Computed values

crystal; symmetry; method; remark; magnetic moment per atom [μB per atom]
PbZrO4; I41/a; PBE0; -; 0.00
Nb10C7; C2/m; DFT (r2SCAN); -; 0.00
Os7B3; P63mc; DFT (r2SCAN); -; 0.00
Pb2MgTeO6; Fm-3m; DFT (r2SCAN); -; 0.00
Sr3In2Ge; Cmcm; DFT (r2SCAN); -; 0.00
Sc2Ir6B; Fm-3m; DFT (PBEsol); -; 0.00
Bi2Ge2S5; Pnma; r2SCAN+rVV10; -; 0.00
lithium samarium molybdate; P2/c; hybrid DFT (HSE06); 4f moments left out; 0.00
Ba3Fe2O6; P21/c; r2SCAN+U; -; 0.00
Zr2N; P42/mnm; DFT (r2SCAN); -; 0.00
ZrSnSi; C2/c; DFT (r2SCAN); -; 0.00
NdMg5Bi4; P-3m1; DFT (r2SCAN); 4f moments left out; 0.00
Li3AuO3; P42/mnm; DFT (r2SCAN); -; 0.00
Ti2Pd3; Cmcm; DFT (PBEsol); -; 0.00
CuCoBr4; I-4; DFT (r2SCAN); -; 0.67
HfTi2N3; Immm; DFT (PBEsol); -; 0.00
Ta6Mo5Pt; Immm; DFT (r2SCAN); -; 0.00
sodium zinc orthosilicate; Pc; r2SCAN+rVV10; -; 0.00
CuAlGeSe4; I-4; DFT (r2SCAN); -; 0.00
Sc4SbS2; C2/m; DFT (r2SCAN); -; 0.00
Ta2Cr2C3; R-3m; DFT (PBEsol); -; 0.00
Tl4SnSe3; I4/mcm; r2SCAN+rVV10; -; 0.00
kesterite Ag2ZnSiS4; -; HSE06+D3; -; 0.00
Cu2ZnSiSeS3; P1; hybrid DFT (HSE06); -; 0.00